crystal, symmetry, system, functional, result, expt.
β-cristobalite AlPO4, F-43m, -, HSE06, computed energy gap 7.13 eV, AlPO4 (phase not stated): optical gap = 8.1 eV
monoclinic MnN2V, "C2/m, monoclinic", -, r2SCAN, crystal density 5.96 g/cm3; E_hull (compound itself excluded from the hull) 107 meV/atom; E_coh 5.23 eV per atom; D(EF) 0.38 per eV per atom, -
rhombohedral AuC4Rb3, "R-3m, rhombohedral", -, r2SCAN, formation energy per atom 0.16 eV per atom, -
orthorhombic AcLiS2, "P2_12_12_1, orthorhombic", -, r2SCAN, computed energy gap 2.92 eV, -
Cu3PSe4, Pmn21, -, r2SCAN, magnetic moment 0.00 Bohr magnetons per atom, -
Na5FeO3, Cmc21, element: Fe, PBEsol+U+V, average U value from linear response theory 7.95 eV; average metal–ligand intersite Hubbard V from linear response 0.83 eV; d-projected weight at the valence-band maximum (VBM) within PBEsol+U+V 27 %, -
tetragonal BeH4O4P2, "I-42d, tetragonal", -, r²SCAN+rVV10, magnetic moment 0.00 Bohr magnetons per atom, -
CsAuGa, I-42m, -, r2SCAN, crystal density 6.41 g/cm3; E_hull (compound itself excluded from the hull) 131 meV/atom; E_coh 2.53 eV per atom, -
monoclinic CoOsU2, "C2, monoclinic", -, r2SCAN, magnetic moment 0.00 Bohr magnetons per atom, -
CaHF3, Pna21, -, PBE, magnetic moment 0.00 Bohr magnetons per atom, -
cubic CuSSe, "P2_13, cubic", -, PBE, crystal density 5.37 g/cm3; E_hull (compound itself excluded from the hull) 63 meV/atom; E_coh 3.14 eV per atom; D(EF) 0.57 per eV per atom, -
monoclinic BrCsF5Ru, "P2_1/m, monoclinic", -, r²SCAN+rVV10, formation energy per atom -2.13 eV per atom, -
tetragonal GdMnO4, "I4_1/a, tetragonal", -, PBE, crystal density 6.21 g/cm3; E_hull (compound itself excluded from the hull) 56 meV/atom; E_coh 5.69 eV per atom, -
NaMg3AlS5, P1, -, r²SCAN+rVV10, magnetic moment 0.00 Bohr magnetons per atom, -
tetragonal Cl2CuF2Na2, "I4/mmm, tetragonal", -, r²SCAN+rVV10, mean atomic volume 16.1 Å³/atom, -
orthorhombic Cl2Mn, "Pnnm, orthorhombic", -, r²SCAN+U, mean atomic volume 22.8 Å³/atom, -
tetragonal O6W2Zn, "P4_2/mnm, tetragonal", -, r2SCAN, formation energy per atom -2.09 eV per atom, -
tetragonal ordered Cs0.5Rb1.5Br3, "I4mm, tetragonal", -, r²SCAN+rVV10, magnetic moment 0.00 Bohr magnetons per atom, -
triclinic AgIn3Te5, "P1, triclinic", -, HSE06, mean atomic volume 35.5 Å³/atom, -
monoclinic ordered W0.5Mo0.5F3, "P2_1/c, monoclinic", -, r²SCAN+U, max. atomic moment 1.75 μB; spontaneous magnetization 0.00 T; E(lowest non-FM order) − E(FM) -12 meV per magnetic atom, -
tetragonal As5Fe6Mg2Mn2, "P4, tetragonal", -, r2SCAN, formation energy per atom -0.27 eV per atom, -
HgPtF6, R-3, no spin, r2SCAN, mean atomic volume 14.1 Å³/atom, -
triclinic B27Bi8F9O36, "P1, triclinic", -, r²SCAN+rVV10, mean atomic volume 13.3 Å³/atom, -
triclinic Bi6Br8Mg3Te2, "P-1, triclinic", -, HSE06, "computed smallest direct band-gap energy Eg,dir 1.68 eV", -